formula; symmetry; system; method; formation energy [eV]
GaInN2; P3m1; neutral H interstitial (H_i), 36-atom cell, from the pure elements; DFT (r2SCAN); 1.3